DFT results

We ran DFT-r2SCAN on TiV3W4 (space group Pmmm) and found that its Ti 3d orbital occupancy per atom is 2.9, its normalized first moment of the occupied Ti 3d projected density of states about EF is -1.58 eV, its V 3d orbital occupancy per atom is 3.9, its normalized first moment of the occupied V 3d projected density of states about EF is -1.59 eV, its W 5d orbital occupancy per atom is 5.1 and its normalized first moment of the occupied W 5d projected density of states about EF is -2.09 eV.

We ran r2SCAN+rVV10 on H6IrNa2O6 (space group P-1) and found that its Ir 5d orbital occupancy per atom is 6.8, its DOS-weighted average of E − E_VBM over occupied Ir 5d states is -3.15 eV, its O 2p orbital occupancy per atom is 5.0, its DOS-weighted average of E − E_VBM over occupied O 2p states is -4.54 eV, its H 1s orbital occupancy per atom is 0.3 and its DOS-weighted average of E − E_VBM over occupied H 1s states is -7.23 eV.